## ordered In0.5Ga0.5N [P3m1]
DFT (PBEsol) results
transverse elastic wave velocity in the polycrystal: 3.285 km/s
ΘD (elastic): 460.5 K

## B2NP [P3m1]
GFN1-xTB (tight binding) results
transverse elastic wave velocity in the polycrystal: 7.519 km/s
ΘD (elastic): 1188 K

## ordered Sc0.5Al0.5N [C2/m]
DFT (PBEsol) results
transverse elastic wave velocity in the polycrystal: 4.767 km/s
ΘD (elastic): 703.8 K

## B3Sb2As [Imm2]
PET-OMAD-S (machine-learned potential) results
transverse elastic wave velocity in the polycrystal: 3.576 km/s
ΘD (elastic): 464.1 K

## ZrSc3N4 [Pm-3m]
PET-OMAD-S (machine-learned potential) results
transverse elastic wave velocity in the polycrystal: 5.769 km/s
ΘD (elastic): 843.5 K

## wurtzite BP
DFT (PBEsol) results
transverse elastic wave velocity in the polycrystal: 7.382 km/s
ΘD (elastic): 1066 K
measured: BP (F-43m): Debye temperature 985 K

## ordered Cd0.75Hg0.25S [Cm]
DFT (PBEsol) results
transverse elastic wave velocity in the polycrystal: 1.740 km/s
ΘD (elastic): 199.8 K

## AlBN2 [P-4m2], +4.5% biaxial strain in the (001) plane
DFT (PBEsol) results
transverse elastic wave velocity in the polycrystal: 7.064 km/s
ΘD (elastic): 1137 K